* cristobalite-like germanium diselenide (space group I-42d), O interstitial: DD-RSH-CAM (remark: the guest may have taken a host atom's site) nearest-neighbour O–Ge distance, charge state 0 1.77 angstrom